First-principles data

## Sb4Se3 (R-3m), Te substituting for Se (site 3 of 3), 16.7% Te
r2SCAN+D3(BJ) results
cell length a: 4.145 Å
c-axis lattice parameter: 81.59 Å
average distance from the dopant site to its 3 nearest neighbors: 2.977 Å
volume change per atom: 2.263 %

## PtPbAsO6 (P312), neutral Cu interstitial, 27-atom cell
DFT-PBEsol results
DOS within ~0.4 eV of E$_F$: 0.328 states/eV per atom
spin polarization near the Fermi level: -11.64 %
total spin magnetic moment of the cell: 0.563 μ_B
highest spin magnetic moment among all atomic sites: 0.274 μ_B

## ZnBi2MnO6 (R3), neutral Zn-on-Bi antisite (site 1 of 2), 30-atom cell
PBEsol+DMFT results
largest persistent d-electron local moment in the paramagnet: 2.937 μ_B
instantaneous d-shell moment (maximum over sites): 3.139 μ_B

## AgCu$_6$ (Immm)
EAM (force field) results
cell volume per atom: 12.9 A^3/atom

## CaCu$_{12}$ (C2/m), neutral Cu vacancy (site 1 of 3), 26-atom cell, Ca-rich
vdW-DF results
remark: doubtful: it includes the strain energy of another functional's geometry
ΔE$_f$: 0.58 eV

## TaW$_3$S$_5$Te$_3$ (Pm), neutral Ta antisite on the Te site (site 2 of 3), 24-atom cell
DFT (LDA) results
DOS within ~0.4 eV of E$_F$: 0.177 states/eV per atom

## TlSn$_2$Br$_5$ (Fmmm), Sb replacing Sn, 1 in 8
DFT-r2SCAN results
cell length a: 11.98 Å
cell parameter along the b axis: 12.06 Å
c-axis lattice parameter: 14.52 Å
average distance from the dopant site to its 8 nearest neighbors: 3.236 Å
volume change per atom: 1.214 %

## KEuPdO$_3$ (C2/m), (100) surface plane, 6.3 Å film
DFT-HSE06 results
magnetic moment: 1.00 μB per atom

## La$_2$Pt$_4$NiGa$_3$ (C222), Si replacing Ga (5-fold site), 1 in 9
r2SCAN+SOC results
DOS within ~0.4 eV of E$_F$: 0.597 states/eV per atom

## Y$_2$PtSi (Amm2)
DFT-PBEsol results
DOS within ~0.4 eV of E$_F$: 0.659 states/eV per atom

## YNiZnSi2 (I-4m2), (100) surface, 7.8 Å film
r2SCAN-L results
remark: doubtful: it includes the strain energy of another functional's geometry
surface energy γ: 1.55 J/m2

## Zr$_2$Ti$_6$Si$_7$Ge (Cm), neutral Zr antisite on the Ti site (site 5 of 5), 32-atom cell
HSEsol results
DOS within ~0.4 eV of E$_F$: 0.260 states/eV per atom

## Fe3Co4Pt (I4/mmm), neutral Co-on-Pt antisite, 32-atom cell
DFT (LDA) results
DOS within ~0.4 eV of E$_F$: 1.004 states/eV per atom
spin polarization near the Fermi level: -59.37 %
total spin magnetic moment of the cell: 62.74 μ_B
highest spin magnetic moment among all atomic sites: 2.777 μ_B

## NiAs-type AlAs (P63/mmc), Cu substituting for Al, 16.7% Cu
DFT-HSE06 results
DOS within ~0.4 eV of E$_F$: 0.289 states/eV per atom

## HfGe (Fm-3m)
DFT-PBEsol results
DOS within ~0.2 eV of E$_F$: 0.269 states/eV per atom
average electron speed at the Fermi level: 4.864 10⁵ m/s

## Cs$_3$RbMg$_4$P$_4$ (I4mm)
DFT-r2SCAN results
cell volume per atom: 28.7 A^3/atom